Sr7Cu8ZnO16 [#42] by r2SCAN+U -> crystallographic density Dx 5.77 g/cm^3
K2HfBr6 (potassium hexabromohafnate) [#225] by r2SCAN+rVV10 -> crystallographic density Dx 4.26 g/cm^3, energy relative to the most stable decomposition products 17 meV atom⁻¹, atomisation energy per atom 3.75 eV atom⁻¹
YSiTe3 [#162] by r2SCAN+rVV10 -> crystallographic density Dx 4.98 g/cm^3, energy relative to the most stable decomposition products 7 meV atom⁻¹, atomisation energy per atom 4.22 eV atom⁻¹
Zr2Fe3Al [#194] by r2SCAN+rVV10 -> crystallographic density Dx 6.89 g/cm^3, energy relative to the most stable decomposition products -8 meV atom⁻¹, atomisation energy per atom 5.39 eV atom⁻¹, electronic DOS g(EF) 0.57 per eV per atom